DFT results

Crystal, Symmetry, Case, Theory, Remark, Result
orthorhombic hafnium oxide, "Pca2_1, #29", "C–C defect pair (C(O)–C(O)), charge -1, spin 1/2, on the O site with 4 Hf at a mean 2.18 Å and the O site with 4 Hf at a mean 2.18 Å, about C1 symmetry", r²SCAN on HSE06 geometries, the electron may be partly the host's own, total net spin on carbon atoms 0.61 electrons; total net spin on hafnium atoms 0.26 electrons; total net spin on oxygen atoms 0.14 electrons
orthorhombic zirconium disilicide, "Cmcm, #63", "vacancy-mediated Nb diffusion, on Zr's site, paired with a vacancy of Zr, axes c < a < b", r2SCAN meta-GGA, not checked against measurements, "vacancy–solute binding energy, positive for attraction 0.26 eV"